DFT results

Cu3Pt2Ir (Pmmm, orthorhombic) / DFT (LDA) / average DOS within approximately ±0.2 eV of the Fermi level: 0.747 states/eV per atom
SrScFe4Ge4 (C2/m) / DFT-PBEsol / average DOS within approximately ±0.2 eV of the Fermi level: 0.981 states/eV per atom / spin polarisation in the vicinity of the Fermi level: -52.47 % / maximum spin magnetic moment on a single atom: 1.220 Bohr magnetons
Zn6Fe (Fm-3m, cubic), (111)-plane biaxial strain: +3%, cell clamped out of plane / DFT-r2SCAN / average DOS within approximately ±0.2 eV of the Fermi level: 0.381 states/eV per atom / spin polarisation in the vicinity of the Fermi level: -12.69 % / ΔE vs. the undeformed cell: 17.11 meV per atom / half-trace of the in-plane stress tensor (compression negative): 5.375 GPa
Bi2Sc4SeS (I-4m2, tetragonal) / DFT-HSE06 / average DOS within approximately ±0.2 eV of the Fermi level: 0.400 states/eV per atom
RhTa (P21/m, monoclinic) / SCAN / average DOS within approximately ±0.2 eV of the Fermi level: 0.598 states/eV per atom / average Fermi velocity: 5.019 10⁵ m/s
Mg3Au2Y3 (P-62m, hexagonal), at the lattice parameters of Y3Au2Ag3 / DFT-PBEsol / average DOS within approximately ±0.2 eV of the Fermi level: 0.928 states/eV per atom
Al4Pt2Ti (R-3m, rhombohedral), +0.75% isotropic strain within the (11-20) plane / DFT-PBEsol / average DOS within approximately ±0.2 eV of the Fermi level: 0.573 states/eV per atom / spin polarisation in the vicinity of the Fermi level: 54.31 % / maximum spin magnetic moment on a single atom: 0.491 Bohr magnetons / ΔE vs. the undeformed cell: 1.321 meV per atom / half-trace of the in-plane stress tensor (compression negative): 1.925 GPa
α-CTa2 / r2SCAN+rVV10 / average DOS within approximately ±0.2 eV of the Fermi level: 0.224 states/eV per atom / average Fermi velocity: 5.014 10⁵ m/s
ZnLaSi2 (P21/m, monoclinic), +1.5% uniaxial deformation along [100] / DFT-PBEsol / average DOS within approximately ±0.2 eV of the Fermi level: 0.362 states/eV per atom / ΔE vs. the undeformed cell: 1.180 meV per atom / uniaxial stress (tension positive): 1.154 GPa
L21 AlRu2Ti / SOGGA / average DOS within approximately ±0.2 eV of the Fermi level: 0.905 states/eV per atom / average Fermi velocity: 3.387 10⁵ m/s / Hill-averaged shear modulus G_H: 104.3 GPa / modulus of elasticity (Hill average): 272.4 GPa / c11: 365.9 GPa / c12: 166.6 GPa
Ta4Au3Co (P-3m1, trigonal) / DFT (LDA) / average DOS within approximately ±0.2 eV of the Fermi level: 0.736 states/eV per atom
Y4InGaN2 (P-6m2) / DFT (LDA) / average DOS within approximately ±0.2 eV of the Fermi level: 0.604 states/eV per atom
Cu2Co5Cr (I4/mmm, tetragonal) / AM05 (remark: doubtful) / average DOS within approximately ±0.2 eV of the Fermi level: 1.281 states/eV per atom / spin polarisation in the vicinity of the Fermi level: -58.69 % / maximum spin magnetic moment on a single atom: 1.841 Bohr magnetons
NiCoTi2Si2 (R3m, rhombohedral), (0001)-plane biaxial strain: +3%, cell clamped out of plane / r2SCAN+rVV10 (remark: doubtful: the average over energy may be far from the value at the Fermi level itself, and can even change the other way) / average DOS within approximately ±0.2 eV of the Fermi level: 0.671 states/eV per atom
AuNi4Hf (F-43m, cubic) / r2SCAN+rVV10 / average DOS within approximately ±0.2 eV of the Fermi level: 0.590 states/eV per atom
ZrSeTe (P21/m), at 8 GPa / r2SCAN+rVV10 / average DOS within approximately ±0.2 eV of the Fermi level: 0.220 states/eV per atom
MgLaFe (C2/m), at 2 GPa / DFT-r2SCAN / average DOS within approximately ±0.2 eV of the Fermi level: 0.836 states/eV per atom
Be4ZnTe5 (R-3m) / DFT-PBEsol / average DOS within approximately ±0.2 eV of the Fermi level: 0.326 states/eV per atom
MgAl2Ga (I-4m2) / DFT-PBEsol / average DOS within approximately ±0.2 eV of the Fermi level: 0.364 states/eV per atom / average Fermi velocity: 12.33 10⁵ m/s
Ru2BaSiP (I4mm, tetragonal), -1% uniaxial deformation along [001] / DFT-r2SCAN / average DOS within approximately ±0.2 eV of the Fermi level: 0.404 states/eV per atom / ΔE vs. the undeformed cell: 0.342 meV per atom / uniaxial stress (tension positive): -0.621 GPa
PdWTe3Se (P3m1, trigonal) / DFT-r2SCAN (remark: doubtful: it relaxed to a cell whose proportions differ from the given one's by over 8%) / average DOS within approximately ±0.2 eV of the Fermi level: 0.321 states/eV per atom
Ca2TaHfO6 (R3) / MS-PBEl / average DOS within approximately ±0.2 eV of the Fermi level: 0.298 states/eV per atom
Fe2PtPd3Ir2 (Pmmm), on the lattice of Fe2PtPd3Ni2 / DFT-r2SCAN / average DOS within approximately ±0.2 eV of the Fermi level: 0.739 states/eV per atom / spin polarisation in the vicinity of the Fermi level: 9.76 % / maximum spin magnetic moment on a single atom: 3.352 Bohr magnetons
Ti4CrCN4 (I4mm) / MS0 / average DOS within approximately ±0.2 eV of the Fermi level: 0.296 states/eV per atom / spin polarisation in the vicinity of the Fermi level: -21.50 % / maximum spin magnetic moment on a single atom: 2.455 Bohr magnetons